{"compound": "PtSe₂", "system": "2D form", "method": "HSE06@PBE", "IP [eV]": 6.06}
{"compound": "ordered W₀.₅Mo₀.₅Se₂", "system": "2D form", "method": "PW91", "IP [eV]": 5.26}